First-principles data

1. gaseous ClF5, name: chlorine pentafluoride: CCSD(T)//ωB97X-D3(BJ) (remark: not checked against measurements) ionization energy without geometry relaxation 13.41 eV, IE_ad 12.71 eV, vertical electron affinity (VEA) 1.15 eV, adiabatic electron affinity 3.94 eV, VDE (anion) 6.15 eV